Simulation summary

Within HSE06@PBE, a (010) slab of Ga3P2As (Imm2, #44) (17.8 Å film) is found to have a calculated smallest direct gap of 1.978 eV. Within HSE06@PBE, a (010) slab of In2GaAl2P5 (Cm, #8) (4.0 Å film) is found to have an electron affinity of 3.40 eV.